Computed values

Formula & Symmetry & Theory & Result \\
\hline
tetragonal Hf$_{10}$FeSnSb$_{4}$ & #97 & r2SCAN meta-GGA & net spin moment 0.00 Bohr magnetons per atom \\
monoclinic SrMg$_{2}$Ga$_{2}$N$_{4}$ & #8 & r2SCAN meta-GGA & slope of E$_{g}$ versus pressure 47.2 meV/GPa; calculated hydrostatic deformation potential of the gap (dE_g/dlnV) -6.10 eV; calculated volume deformation potential of the minimum direct band gap -6.10 eV; incompressibility K 129 GPa \\